Simulation summary

compound; space group; method; absorption of a small sphere in water (400 to 700 nm) [μm²/μm³]; absorption of a small sphere in water (700 to 1350 nm) [μm²/μm³]
ThY2Cs3S6; C2/m; r²SCAN+rVV10; 1.2; 5.3